DFT results

When HgZrF6 (Fm-3m) is calculated with DFT (r2SCAN), the mean atomic volume is 19.9 Å³/atom.
When CrFe2Rh2 (C2/c) is calculated with DFT (r2SCAN), the logarithmic derivative of the magnetic moment with respect to volume is 0.90 and the bulk modulus −V(∂P/∂V) is 177 GPa.
When C7H5F2NO (P21/c) is calculated with r2SCAN+rVV10, the mean atomic volume is 9.8 Å³/atom.
When Ag2ZnScF7 (Imm2) is calculated with r2SCAN shifted to the HSE06 gap, the energy at which direct absorption first reaches 1 per micrometre is 5.11 eV, the computed onset–gap separation (E_onset − E_gap) is 1.14 eV, the energy at which direct absorption first reaches 10 per micrometre is 6.55 eV, the α_direct at λ = 589 nm is 0.00 per μm and the ideal solar conversion efficiency of a 0.5 micron thick PV cell without phonon-assisted absorption is 0.0 %.
When ScCoRhSn (F-43m) is calculated with DFT (r2SCAN), the imaginary part of the interband dielectric function at 0.5 eV is 31, the imaginary part of the interband dielectric function at 0.75 eV is 9.0, the imaginary part of the interband dielectric function at 1 eV is 12, the imaginary part of the interband dielectric function at 1.25 eV is 19, the imaginary part of the interband dielectric function at 1.5 eV is 24 and the imaginary part of the interband dielectric function at 2 eV is 14.
We ran DFT (r2SCAN) on K2BeF4 (Pnma) and found that its distance to the convex hull is 0.0 meV atom⁻¹, its E_coh is 4.61 eV per atom and its density ρ is 2.70 g/cc.
When C12H15Cl2CoN4O (P-1) is calculated with r2SCAN+rVV10, the number of electrons in occupied 3d states per Co atom is 7.4, the DOS-weighted average of E − E_VBM over occupied Co 3d states is -1.14 eV, the number of electrons in occupied 2p states per C atom is 2.8, the DOS-weighted average of E − E_VBM over occupied C 2p states is -5.01 eV, the number of electrons in occupied 2p states per O atom is 5.0 and the DOS-weighted average of E − E_VBM over occupied O 2p states is -3.21 eV.
When Ba4Sb2SiSe11 (Cmc21) is calculated with r2SCAN+rVV10 shifted to the HSE06 gap, the long-wavelength refractive index is 2.77, the electronic contribution to the dielectric constant is 7.66, the index of refraction n for 589 nm light is 3.42, the birefringence in the long-wavelength limit is 0.144, the birefringence at 589 nm is 0.599 and the energy at which direct absorption first reaches 1 per micrometre is 1.91 eV.
We ran DFT (r2SCAN) on Cs11K3 (Immm) and found that its ⟨V_Bader⟩(Cs) is 102.6 Å³ and its ⟨V_Bader⟩(K) is 150.3 Å³.
When K2Tl2S3 (C2/m) is calculated with r2SCAN+rVV10, the computed lowest direct energy gap with spin–orbit effects is 0.96 eV.
We ran DFT (r2SCAN) on ScAu6Zn5 (Cmmm) and found that its mean atomic volume is 16.2 Å³/atom.
We ran r2SCAN+U on YbV(AsO4)2 (C2/m) and found that its Vzz(V) is 5.92 ×10²¹ V/m², its asymmetry parameter of the electric field gradient at V is 0.51, its V quadrupolar coupling magnitude is 7.45 MHz, its highest zero-field quadrupole resonance frequency of the V nuclei is 1.55 MHz, its Vzz(As) is -4.79 ×10²¹ V/m² and its asymmetry parameter of the electric field gradient at As is 0.01.
We ran DFT (r2SCAN) on Li2ScAlS4 (Imma) and found that its electron DOS effective mass is 0.89 m_0, its electron effective density of states (Nc) at room temperature is 2.1e+19 cm⁻³, its energy separation between the two lowest conduction bands is 0.01 eV, its effective mass of holes is 0.93 m_0, its valence-band density-of-states effective mass is 1.7 m_0 and its effective valence band density of states (300 K) is 5.8e+19 cm⁻³.
We ran r2SCAN + spin-orbit coupling on Hg2CdO2(SeO4) (P-1) and found that its r²SCAN bandgap including SOC is 1.57 eV.
We ran r2SCAN+rVV10 on C5H9NO2PbS (P21) and found that its number of electrons in occupied 2p states per N atom is 3.9, its DOS-weighted average of E − E_VBM over occupied N 2p states is -5.62 eV, its number of electrons in occupied 1s states per H atom is 0.6, its DOS-weighted average of E − E_VBM over occupied H 1s states is -5.35 eV, its number of electrons in occupied 6s states per Pb atom is 1.9 and its DOS-weighted average of E − E_VBM over occupied Pb 6s states is -6.29 eV.
We ran r2SCAN+rVV10 on AmO2F2 (R-3m) and found that its magnetic moment is 0.00 μB/atom.
When Zr2CoRu (P4/mmm) is calculated with DFT (r2SCAN), the CIE L* is 76, the redness (a*) is -1, the CIELAB b* (+ yellow, − blue) is -2 and the chroma C* is 2.
When Pa8HfS17 (C2/m) is calculated with DFT (r2SCAN), the computed band-gap energy is 0.00 eV.
When Rb2NbBr2Cl4 (I4/mmm) is calculated with r2SCAN+rVV10, the electron effective mass in the ab plane is 2.7 m_0 and the c-axis electron effective mass is 1.5 m_0.
We ran DFT (r2SCAN) on GeSi2O6 (C2/c) and found that its pressure derivative of the band gap is 2.9 meV/GPa, its computed change in band gap per unit volumetric strain is -0.06 eV and its bulk modulus −V(∂P/∂V) is 22.1 GPa.
When Rb2TeSe4 (C2/m) is calculated with GW (G0W0 from r2SCAN), the computed direct band gap is 2.09 eV, the quasiparticle weight at the valence band maximum is 0.74, the quasiparticle renormalization factor Z at the CBM is 0.75, the computed band gap including spin-orbit coupling is 1.94 eV and the computed lowest direct energy gap with spin–orbit effects is 2.08 eV.
When Ba2Al6O11 (Pnnm) is calculated with r2SCAN shifted to the HSE06 gap, the refractive index at 589 nm for light polarized along a is 1.71, the refractive index nb at 589 nm is 1.73 and the refractive index n in the crystallographic c direction at λ = 589 nm is 1.71.
When CoNi3Cu (R3m) is calculated with DFT (r2SCAN), the optical reflectivity R at 450 nm is 63 %, the optical reflectivity R at 550 nm is 65 %, the optical reflectivity R at 633 nm is 68 % and the optical reflectivity R at 650 nm is 69 %.
When YZrCu (Cmcm) is calculated with DFT (r2SCAN), the number of electrons in occupied 4d states per Y atom is 2.2, the centroid of the occupied Y 4d PDOS (EF = 0) is -1.80 eV, the number of electrons in occupied 4d states per Zr atom is 3.1, the centroid of the occupied Zr 4d PDOS (EF = 0) is -1.18 eV, the number of electrons in occupied 3d states per Cu atom is 9.7 and the centroid of the occupied Cu 3d PDOS (EF = 0) is -3.30 eV.
When KZn(HPO4)(H2PO4)·H2O (P-1) is calculated with DFT (r2SCAN), the stiffness matrix element C44 is 13.0 GPa, the stiffness matrix element C55 is 21.0 GPa, the stiffness matrix element C66 is 17.5 GPa, the stiffness matrix element C14 is -2.3 GPa, the stiffness matrix element C15 is 2.7 GPa and the stiffness matrix element C16 is -4.2 GPa.
We ran DFT (r2SCAN) on SrZn3Ge2 (C2/m) and found that its ⟨V_Bader⟩(Sr) is 19.6 Å³, its ⟨V_Bader⟩(Zn) is 16.0 Å³ and its ⟨V_Bader⟩(Ge) is 25.5 Å³.
When C3H2O4 (P41212) is calculated with r2SCAN+rVV10, the enthalpy of formation is -0.79 eV per atom.
When Zr6CuAl2 (P-62m) is calculated with DFT (r2SCAN), the number of electrons in occupied 4d states per Zr atom is 3.1, the centroid of the occupied Zr 4d PDOS (EF = 0) is -1.38 eV, the number of electrons in occupied 3d states per Cu atom is 9.6, the centroid of the occupied Cu 3d PDOS (EF = 0) is -3.92 eV, the number of electrons in occupied 3p states per Al atom is 2.4 and the centroid of the occupied Al 3p PDOS (EF = 0) is -1.94 eV.
We ran r2SCAN+U on γ-tungsten oxide (W18O49) and found that its ⟨V_Bader⟩(W) is 9.3 Å³ and its ⟨V_Bader⟩(O) is 14.0 Å³.
We ran DFT (r2SCAN) on Zr4Ni2S (C2/m) and found that its ε1 at 633 nm is -1.9 and its imaginary part of the dielectric constant at a wavelength of 633 nm is 19.
We ran DFT (r2SCAN) on La4SnGeO (Cmcm) and found that its computed band-gap energy is 0.00 eV.
When VFe2Co (Fm-3m) is calculated with DFT (r2SCAN), the enthalpy of formation is -0.13 eV per atom.